WAs2 (010) (Cmc21, No. 36), d_slab = 11.7 Å by r2SCAN -> workfunction 4.90 eV
YScGe2 (010) (Pmc21, No. 26), d_slab = 5.6 Å by HSE06 -> workfunction 3.34 eV
EuPd3, thin film exposing the (111) face, ≈7-Å-thick layer by r2SCAN -> workfunction 3.72 eV
WSTe, Sb substituting for Te in a sheet, 1 in 12 by HSE06 (remark: doubtful) -> workfunction 5.06 eV
MgMnSi (100) (P4/nmm, No. 129), d_slab = 9.5 Å by LDA -> workfunction 4.48 eV
ZrZn3 (0001) (P63/mmc, No. 194), d_slab = 10.8 Å by HISS -> workfunction 3.82 eV
CuBiO3, thin film exposing the (100) face, ca. 10 Å thick, in the ordered crystal's own setting by r2SCAN -> workfunction 5.68 eV
Nb2Pd (I4/mcm), (101) surface, 9.9 Å film by PBEsol -> workfunction 4.31 eV